First-principles data

## clean Si(001)-2×1 treated in a periodic cell of four dimers, reaction SiH2Cl2(g) → SiHCl2* + H* (dissociative adsorption) at the two atoms of one dimer (bare Si and bare Si), 1.18 nm² supercell
HSE06-D3(BJ)//r2SCAN+rVV10 results
remark: not checked against measurements
precursor-state adsorption energy before reaction (negative = bound): -0.59 eV
E_rxn (product vs. separated reactants): -2.61 eV